First-principles data

r²SCAN gives Mn₅Ru [Cmmm] a DOS at the Fermi level of 0.54 per eV per atom.